Calculated properties

We ran MACE-MPA-0 (machine-learned potential) on the (112̄0) Mo₂AlC surface (R3m) (t_film = 6.0 Å) and found that its surface formation energy is 2.47 J m-2.